Task: estimate the r2SCAN result for an Y6SbTe3S2(010) slab in #12 (film 6.2 angstroms in thickness).
Answer: average nearest-neighbor distance 2.884 Å, separation of the film's two opposite outermost atomic planes 4.637 Å and shortest interatomic contact 2.787 Å

Task: estimate the HSE06 result for Al3Co5Fe4 in #44 (remark: doubtful).
Answer: E_mix (ref. Fe3Al and Co3Al, both Fm-3m) -155.9 meV atom⁻¹

Q: What does PBEsol give for substitutional boron on the phosphorus site in IrZrP in #62 (1 out of 8)?
A: The substitution energy is 1.41 eV.

Task: estimate the MACE-MPA-0 (machine-learned potential) result for ZrSnS4 in Imma.
Answer: compression modulus 40 GPa

Q: What does PBEsol give for substitutional lanthanum on the vanadium site (12-fold site) in V5Se4 in #87 (1 out of 15)?
A: The substitution energy is 3.25 eV.

Task: estimate the r2SCAN result for Ni3PdLaB in #191.
Answer: unit cell dimension a 5.165 Å and cell parameter along the c axis 7.153 Å

Task: estimate the r2SCAN result for substitutional silicon on the aluminum site (next to 6 Al, 6 Cu and 2 Ni) in Al5Cu2NiIr2 in #38 (1 out of 20).
Answer: unit cell dimension a 2.956 Å, unit-cell edge length b 4.180 Å, cell parameter along the c axis 20.89 Å, avg. dopant–NN distance (14 neighbors) 2.683 Å and volume change per atom -0.214 %

Task: estimate the HSE06 result for an In2Ag6Au3(001) slab in #12 (film 10.1 angstroms in thickness) (remark: doubtful: it includes the strain energy of another functional's geometry).
Answer: surface energy 0.85 J m-2

Q: What does r2SCAN give for SnCaN2 in #166?
A: The unit cell dimension a is 3.314 Å and the cell parameter along the c axis is 16.57 Å.

Task: estimate the r2SCAN+rVV10 result for a neutral Ge vacancy in LaAlGeO5 in C2/c (48-atom cell, from the pure elements) (remark: doubtful: it includes the strain energy of another functional's geometry).
Answer: formation energy 7.56 eV

Task: estimate the r2SCAN+D3(BJ) result for a neutral sulfur vacancy (site 3 of 5) in Ti2ZrHf2S10 in #164 (45-atom supercell, elemental reference states).
Answer: formation energy 4.45 eV

Q: What does PBEsol give for substitutional manganese on the iron site (next to 8 Fe and 4 Ge) in ordered Fe3Ge0.5Si0.5 in #123 (1 out of 24)?
A: The density of electronic states g(E) within roughly 0.4 eV on either side of the Fermi level is 0.912 states/eV per atom, the DOS spin polarization near EF is -46.25 %, the net spin magnetization integrated over the cell is 49.67 μB and the maximum local spin moment is 2.320 μB.